DFT results

Ni4TiSnO8 (F-43m) | DFT-r2SCAN (remark: not the ground state) | largest atomic spin magnetic moment 1.635 μB
tetragonal cerium orthovanadate (I4_1/amd), ε_biax = +0.8% in the (100) plane | DFT-PBE | largest atomic spin magnetic moment 0.785 μB | E(ε) − E(0) 1.322 meV atom⁻¹ | half-trace of the in-plane stress tensor (compression negative) 2.065 GPa
NaLiCr2F8 (Immm), +1.6% biaxial strain in the (100) plane | revPBE | largest atomic spin magnetic moment 2.772 μB
Sr5Cr2SbO10 (I4/mmm) | DFT-r2SCAN | largest atomic spin magnetic moment 2.380 μB
Mg7EuRu4Fe (Imm2) | PBE+U | largest atomic spin magnetic moment 6.750 μB
TlCrO2F2 (P2_1/m) | DFT-r2SCAN | largest atomic spin magnetic moment 1.200 μB
Fe5B3O9F (Cm) | DFT-r2SCAN | largest atomic spin magnetic moment 3.690 μB
SrCo3O4 (Pm-3m) | LDA+U | largest atomic spin magnetic moment 2.533 μB